rev-vdW-DF2 run on CH3C(CH2)(CH3)NH2* → CH3C(CH)(CH3)NH2* + H* on Ru(0001) (remark: this method missed its lab check) finished: forward activation barrier from the adsorbed reactant = 0.34 eV
rev-vdW-DF2 run on reaction MoCpN* → MoN* + (Cp)* on Mo(111) (remark: this method missed its lab check; DFT didn't follow the whole path) finished: forward activation barrier from the adsorbed reactant = 0.99 eV
optB88-vdW//rev-vdW-DF2 run on splitting of surface-bound CCCC into 2 surface-bound C2 fragments on silicon-terminated TaSi2(10-12) (remark: the same calculation in rev-vdW-DF2 missed its lab check) finished: forward activation barrier from the adsorbed reactant = 1.39 eV
RPBE//rev-vdW-DF2 run on the reaction N2O* → N2* + O* on Ir(111) (remark: the reactant is unbound in this method, so this means little) finished: forward activation barrier from the adsorbed reactant = 0.04 eV
optB88-vdW//rev-vdW-DF2 run on the reaction Al(CH3O)(CH3)* → Al(CH3)* + CH3O* on Al-terminated Al3Ta(110) (remark: the same calculation in rev-vdW-DF2 missed its lab check) finished: forward activation barrier from the adsorbed reactant = 0.77 eV
r2SCAN+rVV10//rev-vdW-DF2 run on surface reaction CHOH(a) → CH(a) + OH(a) on NiSi(010) terminated by both Ni and Si atoms (cell with b < a < c) (remark: the same calculation in rev-vdW-DF2 missed its lab check) finished: forward activation barrier from the adsorbed reactant = 0.31 eV
rev-vdW-DF2 run on surface reaction Ti(NH3)Cl2_ads → Ti(NH2)Cl2_ads + H_ads on TiN(100), N/Ti termination (remark: this method missed its lab check) finished: forward activation barrier from the adsorbed reactant = 0.67 eV
r2SCAN+rVV10//rev-vdW-DF2 run on the reaction SiN* → N* + Si* on Rh(211) (remark: the same calculation in rev-vdW-DF2 missed its lab check; the slab's lower magnetic state isn't used) finished: forward activation barrier from the adsorbed reactant = 0.89 eV
optB88-vdW//rev-vdW-DF2 run on reaction Al(EtCp)(CH3)* → Al(CH3)* + (EtCp)* on Al/Ir-terminated IrAl(110) (remark: the same calculation in rev-vdW-DF2 missed its lab check) finished: forward activation barrier from the adsorbed reactant = 0.24 eV
rev-vdW-DF2 run on the reaction H2* → 2 H* on Si-terminated C54-TiSi2(111) (remark: this method missed its lab check; DFT didn't follow the whole path) finished: forward activation barrier from the adsorbed reactant = 0.22 eV, transition-state energy referenced to the vapour-phase reactant = 0.17 eV
optB88-vdW//rev-vdW-DF2 run on the reaction Ni(acac)* → Ni(CH3C(O)CHC(CH2)O)* + H* on Si-terminated NiSi2(111), acac: acetylacetonate (remark: the same calculation in rev-vdW-DF2 missed its lab check; the barrier may be far too high, as the path may not begin at the reactant's lowest pose) finished: forward activation barrier from the adsorbed reactant = 1.33 eV
RPBE//rev-vdW-DF2 run on surface reaction cyclo[CH2CH2CH2CH2CH2CH]* → cyclo[CH2CH2CH2CH2CHCH]* + H* over the Al-terminated (100) plane of RuAl finished: forward activation barrier from the adsorbed reactant = 1.23 eV